According to r²SCAN, YF3 [P63/m] has a linear pressure coefficient of Eg of 43.8 meV/GPa, a calculated volumetric deformation potential of the energy gap of -3.23 eV, a calculated direct band gap deformation potential ∂Eg,dir/∂ln V of -2.62 eV and a bulk modulus under hydrostatic loading of 73.7 GPa. At the r2SCAN+U+rVV10 level, monoclinic chromic chloride shows a linear pressure coefficient of Eg of -4.2 meV/GPa, a calculated volumetric deformation potential of the energy gap of 0.09 eV, a calculated direct band gap deformation potential ∂Eg,dir/∂ln V of 1.20 eV, a normalized volume derivative of the magnetic moment, (V/M)(dM/dV) of 0.08 and a bulk modulus under hydrostatic loading of 20.7 GPa. According to r²SCAN, monoclinic MoDyO4Cl [C2/m, No. 12] (remark: 4f levels left out) has a linear pressure coefficient of Eg of 4.1 meV/GPa, a calculated volumetric deformation potential of the energy gap of -0.33 eV, a calculated direct band gap deformation potential ∂Eg,dir/∂ln V of -0.99 eV and a bulk modulus under hydrostatic loading of 80.5 GPa. At the r²SCAN level, perovskite neodymium scandium oxide (remark: 4f levels left out) shows a linear pressure coefficient of Eg of 11.7 meV/GPa, a calculated volumetric deformation potential of the energy gap of -2.03 eV, a calculated direct band gap deformation potential ∂Eg,dir/∂ln V of -2.03 eV and a bulk modulus under hydrostatic loading of 174 GPa. According to r²SCAN, Y3O3Se [R-3] has a linear pressure coefficient of Eg of 28.5 meV/GPa, a calculated volumetric deformation potential of the energy gap of -3.00 eV, a calculated direct band gap deformation potential ∂Eg,dir/∂ln V of -2.70 eV and a bulk modulus under hydrostatic loading of 105 GPa. At the r2SCAN+rVV10 level, orthorhombic Ca4SbNSe [Cmcm, No. 63] shows a linear pressure coefficient of Eg of -46.2 meV/GPa, a calculated volumetric deformation potential of the energy gap of 2.54 eV, a calculated direct band gap deformation potential ∂Eg,dir/∂ln V of 2.17 eV and a bulk modulus under hydrostatic loading of 54.9 GPa. At the r2SCAN+U level, Sr3LaFe2O8 [Amm2] shows a linear pressure coefficient of Eg of -4.6 meV/GPa, a calculated volumetric deformation potential of the energy gap of 0.62 eV, a calculated direct band gap deformation potential ∂Eg,dir/∂ln V of -1.64 eV, a normalized volume derivative of the magnetic moment, (V/M)(dM/dV) of 0.06 and a bulk modulus under hydrostatic loading of 135 GPa. At the r2SCAN+U level, monoclinic Fe5Si3O12 [Cc, No. 9] shows a linear pressure coefficient of Eg of -13.8 meV/GPa, a calculated volumetric deformation potential of the energy gap of 2.25 eV, a calculated direct band gap deformation potential ∂Eg,dir/∂ln V of 2.18 eV, a normalized volume derivative of the magnetic moment, (V/M)(dM/dV) of 0.03 and a bulk modulus under hydrostatic loading of 163 GPa. According to r²SCAN, rhombohedral BiLaO3 [R3c, No. 161] has a linear pressure coefficient of Eg of 13.5 meV/GPa, a calculated volumetric deformation potential of the energy gap of -0.53 eV, a calculated direct band gap deformation potential ∂Eg,dir/∂ln V of 0.22 eV and a bulk modulus under hydrostatic loading of 39.4 GPa. According to r²SCAN, triclinic tribarium tungstate (Ba3WO6) [P1, No. 1] has a linear pressure coefficient of Eg of 10.9 meV/GPa, a calculated volumetric deformation potential of the energy gap of -1.03 eV, a calculated direct band gap deformation potential ∂Eg,dir/∂ln V of -1.05 eV and a bulk modulus under hydrostatic loading of 94.7 GPa. At the r2SCAN+rVV10 level, triclinic C26H20N4O18Tb2 [P-1, No. 2] (remark: 4f levels left out) shows a linear pressure coefficient of Eg of -4.0 meV/GPa, a calculated volumetric deformation potential of the energy gap of 0.09 eV, a calculated direct band gap deformation potential ∂Eg,dir/∂ln V of 0.11 eV and a bulk modulus under hydrostatic loading of 21.7 GPa. According to r2SCAN+rVV10, triclinic C9H15BN8 [P-1, No. 2] has a linear pressure coefficient of Eg of -129 meV/GPa, a calculated volumetric deformation potential of the energy gap of 1.64 eV, a calculated direct band gap deformation potential ∂Eg,dir/∂ln V of 1.64 eV and a bulk modulus under hydrostatic loading of 12.7 GPa. At the r²SCAN level, tetragonal scheelite bismuth orthovanadate shows a linear pressure coefficient of Eg of -25.1 meV/GPa, a calculated volumetric deformation potential of the energy gap of 3.49 eV, a calculated direct band gap deformation potential ∂Eg,dir/∂ln V of 2.96 eV and a bulk modulus under hydrostatic loading of 139 GPa. Experimentally, BiVO4 (C2/c) has a bulk modulus of 150 GPa. At the r2SCAN+U level, tetragonal Li2VO9S2 [I4cm, No. 108] shows a linear pressure coefficient of Eg of -19.3 meV/GPa, a calculated volumetric deformation potential of the energy gap of 0.73 eV, a calculated direct band gap deformation potential ∂Eg,dir/∂ln V of 0.72 eV, a normalized volume derivative of the magnetic moment, (V/M)(dM/dV) of 0.10 and a bulk modulus under hydrostatic loading of 38.0 GPa. According to r2SCAN+U, monoclinic Cr6P7O24 [P2_1/m, No. 11] has a linear pressure coefficient of Eg of -1.6 meV/GPa, a calculated volumetric deformation potential of the energy gap of 0.14 eV, a calculated direct band gap deformation potential ∂Eg,dir/∂ln V of 0.13 eV, a normalized volume derivative of the magnetic moment, (V/M)(dM/dV) of 0.09 and a bulk modulus under hydrostatic loading of 86.1 GPa. According to r2SCAN+rVV10, triclinic AlCuCOCl4 [P-1, No. 2] has a linear pressure coefficient of Eg of -119 meV/GPa, a calculated volumetric deformation potential of the energy gap of 1.35 eV, a calculated direct band gap deformation potential ∂Eg,dir/∂ln V of 1.09 eV and a bulk modulus under hydrostatic loading of 11.4 GPa.